C54 TiSi2 with Mn substituted on Ti sites at the (011) twin boundary, substituting on the most compressed Ti site, one solute atom per 1.13 nm², with a the shortest axis and c the longest; DFT (r2SCAN) (remark: not checked against measurements); impurity segregation energy with respect to a substitutional lattice site in bulk TiSi2 (negative if bound) 0.03 eV
V_O with added N near the a-SiO2/a-InGaZnO4 interface (model 2), 1.3 Å deep in a-InGaZnO4, measured from interface 2; TASK (remark: one site in one model; shallow levels aren't counted; includes a wider rearrangement of the stack); q(EF = E_VBM), a-InGaZnO4 3 e; most stable charge state when EF lies at the CBM of a-InGaZnO4 -1 e
neutral pyridine loss from gaseous SiH2(py) upon electron attachment to give SiH2⁻, py: pyridine; CCSD(T)//ωB97X-D3(BJ) (remark: not checked against measurements); thermochemical threshold at 0 K 0.21 eV
monoclinic Ga2O3, H_i-F_O pair, defect charge 0, O site with CN = 3, C1 point symmetry; HSE06 at r2SCAN's lattice; d_min(H–Ga) at the defect 1.611 Å; d_min(F–Ga) at the defect 1.939 Å